Computed values

HSE06 run on Ba₃SiI₂ (001) surface (space group Fddd), outermost layer half a plane of Ba, subsurface I, from the bulk band edges finished: electron affinity = 1.81 eV
HSE06 run on 2H-WSe2 (space group P63/mmc), Re on W's site next to a vacancy of W (remark: another spin is within 0.1 eV) finished: net spin moment (charge 0) = 1 μB, net spin moment (charge -1) = 2 μB
HSE06 run on hafnium oxide (HfO₂) (space group Pca2₁), H interstitial defect neighboring an Al atom occupying a Hf lattice site finished: transition level above valence band (+1/0) = 0.49 eV, transition level below conduction band (+1/0) = 5.60 eV, transition level above valence band (0/-2) = 4.48 eV, transition level below conduction band (0/-2) = 1.60 eV
r²SCAN with HSE06 band edges run on ilmenite magnesium titanate, Al atom occupying a Ti lattice site finished: zero phonon line (electron capture at charge 0) = 3.80 eV, relaxation energy (electron capture at charge 0) = 1.24 eV, mean phonon energy (electron capture at charge 0) = 61 meV, lower bound on the Huang Rhys factor (electron capture at charge 0) = 20.3, classical barrier to nonradiative capture (electron capture at charge 0) = 1.31 eV, emission peak if radiative (electron capture at charge 0) = 2.56 eV
r²SCAN+rVV10 run on CdSe₆Br₂ (space group C2/m) finished: computed band gap = 1.45 eV
r²SCAN with HSE06 band edges run on BaAlNbO₅ (space group C2/c), W atom occupying a Nb lattice site finished: unpaired electrons (charge +1) = 0.00, unpaired electrons (charge 0) = 1, unpaired electrons (charge -1) = 2
r2SCAN run on Cu₅Sn₂S₇ (201̄) surface (space group C2), outermost layer half a plane of Cu, subsurface S finished: surface energy = 0.49 J/m2
r²SCAN with HSE06 band edges run on barium zirconate (BaZrO₃) (space group R3̄c), vanadium atom occupying a Zr lattice site finished: unpaired electrons (charge +1) = 0.00, unpaired electrons (charge 0) = 1, unpaired electrons (charge -1) = 2, unpaired electrons (charge -2) = 3
r2SCAN run on PuRuB2 (space group Pnma), (100) surface, ending in Ru over 2 B finished: moment within spheres of topmost atoms (Pu) = 4.74 μB
r²SCAN with HSE06 band edges run on alpha-magnesium nitride, Li interstitial defect finished: transition level above valence band (+1/0) = 2.72 eV, transition level below conduction band (+1/0) = 0.03 eV
r2SCAN run on LaZnSbO (space group P4/nmm), (100) surface, ending in LaZnSbO over LaZnSbO finished: filled surface states above valence top = 0.21 eV, tensile surface stress averaged over directions = 0.0 N/m
r²SCAN+rVV10 with HSE06 band edges run on ordered MoSe₁.₅S₀.₅ (space group P3m1), N atom occupying a S lattice site finished: transition level above valence band (0/-1) = 0.32 eV, transition level below conduction band (0/-1) = 0.90 eV
r²SCAN+rVV10 run on Tl₂PdSe₂ (100) surface (space group Pbam), outermost layer Se, subsurface Tl finished: work function = 4.29 eV
r²SCAN+rVV10 with HSE06 band edges run on strontium indium sulfide (SrIn₂S₄) (space group Fddd), S interstitial, in the growth that favours it most finished: formation energy with Fermi level in mid gap = 0.81 eV
r²SCAN+rVV10 run on Tl₃SbS₃ (space group R3m), self-localized hole (remark: no self-trapped carrier was found) finished: trapping energy = 0.00 eV
r2SCAN run on Mg₅CrRh₆ (101) surface (space group Immm), outermost layer 2 Rh, subsurface 2 Mg, 2 Rh and MgCr finished: work function = 4.17 eV
r2SCAN run on Chevrel phase YbMo₆Se₈ (112̄0) surface, outermost layer half a plane of Se, subsurface half a plane of Se and Mo finished: work function = 5.18 eV
r2SCAN run on Chevrel-phase Mo₃Se₄ (011̄2) surface, outermost layer Se, subsurface Se and Mo finished: work function = 5.41 eV
r2SCAN run on mullite-type Al₅O₆(BO₃), (110) face, outermost layer O (out of AlO₂), subsurface AlO (out of AlO₂) and Al finished: outer atoms move out from slab middle (O) = -0.01 Å
r²SCAN+rVV10 run on Ba₃In₂P₄ (space group C2/c) finished: formation energy = -1.03 eV/atom
r²SCAN+rVV10 with HSE06 band edges run on ordered Mg₀.₂Cd₀.₈Te (space group I4̄m2), Cd-on-Te antisite, site 2c at 0 0.5 0.25 (remark: further charges may be stable) finished: unpaired electrons (charge +2) = 0.00, unpaired electrons (charge 0) = 0.00, unpaired electrons (charge -1) = 1
r²SCAN+rVV10 with HSE06 band edges run on barium diselenide (BaSe₂) (space group C2/c), H interstitial defect, in the growth that favours it most finished: formation energy with Fermi level in mid gap = 1.38 eV
HSE06 run on rhombohedral lithium niobate (space group R3c), C atom occupying an O lattice site (remark: further charges may be stable) finished: transition level above valence band (+4/-2) = 3.50 eV, transition level below conduction band (+4/-2) = 1.63 eV
HSE06 run on 10H-silicon carbide (space group P3m1), B atom occupying a Si lattice site, site 1b at 1/3 2/3 0.1 finished: transition level above valence band (0/-1) = 0.40 eV, transition level below conduction band (0/-1) = 2.50 eV [experimental value: SiC (4H, P63mc): defect level above the valence band 0.35 eV (for B, acceptor, Si site); SiC (phase not stated): defect level above the valence band 0.39 eV (for B, acceptor, electrical)]